Task: estimate the r²SCAN+rVV10 result for a top Ga atom (originally bonded to 3 F and 2 O) carrying 1 PEt3 on fluorinated β-Ga2O3(010), with 11.6 F per nm² (1.37 nm² cell) (remark: the surface is metastable, as it has a lower form).
Answer: Bader charge q of the gallium atom 1.79 e, net Bader charge of all ligands 0.55 e, distance the Ga atom is displaced outwards 0.21 angstrom, smallest bond length linking the gallium atom to the surface 1.86 angstrom and number of remaining Ga–surface bonds 4